DFT results

With SCAN, we obtain for AlCu₂Y₃ (P4/mmm) (remark: doubtful: it includes the strain energy of another functional's geometry) a formation enthalpy of -0.4 eV atom⁻¹.
With r2SCAN+D4, we obtain for Li2TeSeO6F2 (Cm) a formation enthalpy of -1.4 eV atom⁻¹.
With MS-PBEl, we obtain for AlZnCuAg (P4mm) a formation enthalpy of -0.1 eV atom⁻¹.
Calculations on AlIn₄P₂As₃ (R3m) with PBEsol yield a formation enthalpy of -0.2 eV atom⁻¹.
With SevenNet-l3i5 (machine-learned potential), we obtain for TiCdAg₂S₂Se₂ (Fmm2) a formation enthalpy of -0.6 eV atom⁻¹.
With r²SCAN, we obtain for Ta₈Ge₃C (P422) a formation enthalpy of -0.2 eV atom⁻¹.
Calculations on Ga₄AsSb₃ (I4̄2m) with PBEsol+D3(BJ) (remark: doubtful: it includes the strain energy of another functional's geometry) yield a formation enthalpy of -0.1 eV atom⁻¹.
Calculations on Tl₃YLa₂S₃TeSe₂ (P1) with PBEsol yield a formation enthalpy of -1.4 eV atom⁻¹.
Calculations on YLa₅Cl₆ (Cm) with rVV10 yield a formation enthalpy of -1.6 eV atom⁻¹.
Calculations on Ga₅InN₅As (P3m1) with r²SCAN yield a formation enthalpy of -0.3 eV atom⁻¹.
Calculations on Al₃GaSc₄N₈ (R3m) with r2SCAN+D3(BJ) (remark: doubtful: it includes the strain energy of another functional's geometry) yield a formation enthalpy of -1.7 eV atom⁻¹.
With SG4, we obtain for Cd₂SrK₂S₄ (C2/m) a formation enthalpy of -1.1 eV atom⁻¹.
Calculations on AlGa₃Sr (I4mm) with r2SCAN+rVV10+SOC yield a formation enthalpy of -0.4 eV atom⁻¹.
With PBEsol, we obtain for RbPN₂ (Fd3̄m) (remark: doubtful) a formation enthalpy of -0.6 eV atom⁻¹.
Calculations on ZrHfLa₂O₇ (Cm) with r²SCAN yield a formation enthalpy of -3.7 eV atom⁻¹.
Calculations on Al₆PtSi₂ (P6̄2m) with HSE06 (remark: doubtful: it includes the strain energy of another functional's geometry) yield a formation enthalpy of -0.3 eV atom⁻¹.
Calculations on Cu₂PSe₄ (I4̄2m) with SevenNet-l3i5 (machine-learned potential) yield a formation enthalpy of -0.1 eV atom⁻¹.
Calculations on Ga₃Fe₄ (I4/mmm) with r²SCAN yield a formation enthalpy of -0.1 eV atom⁻¹.
With PBEsol+D3(BJ), we obtain for InSeS (P21/c) a formation enthalpy of -0.4 eV atom⁻¹.
With RPA@r2SCAN, we obtain for Zr₃HfB₄ (Cm) a formation enthalpy of -0.7 eV atom⁻¹.
With MACE-MPA-0 (machine-learned potential), we obtain for AgAuRhY (Pmmm) a formation enthalpy of -0.5 eV atom⁻¹.
Calculations on NbTa₂C₂Si (I4mm) with MACE-MPA-0 (machine-learned potential) yield a formation enthalpy of -0.3 eV atom⁻¹.
Calculations on Ag₂BaGe₃ (P6/mmm) with r²SCAN yield a formation enthalpy of -0.1 eV atom⁻¹.
Calculations on Al₃Cu₂PdZr₃ (P6̄2m) with HSE06 yield a formation enthalpy of -0.6 eV atom⁻¹.
Calculations on beta-lutetium disilicate with rev-vdW-DF2 yield a formation enthalpy of -3.4 eV atom⁻¹.
With HSE06, we obtain for Al₉Co₂Sr (P6/mmm) a formation enthalpy of -0.4 eV atom⁻¹.
With PBEsol, we obtain for AlGaAg₂Zr₂ (P6̄m2) a formation enthalpy of -0.3 eV atom⁻¹.
Calculations on Cu₄PtMg (F4̄3m) with LDA yield a formation enthalpy of -0.2 eV atom⁻¹.
Calculations on Ga₂AlCo₃ (P3̄m1) with LDA (remark: doubtful: it includes the strain energy of another functional's geometry) yield a formation enthalpy of -0.5 eV atom⁻¹.
With HSE06+D3(BJ), we obtain for Hf5C (R-3m) a formation enthalpy of -0.3 eV atom⁻¹.
With PBEsol, we obtain for Zr4BN3 (Pm-3m) a formation enthalpy of -1.7 eV atom⁻¹.
Calculations on Al₅Ag (Pmmm) with PET-OMat-S (machine-learned potential) yield a formation enthalpy of 0.0 eV atom⁻¹.